DFT results

* Pt3Au2 (P-3m1): r²SCAN electrical resistivity at 300 K 11.3 micro-ohm cm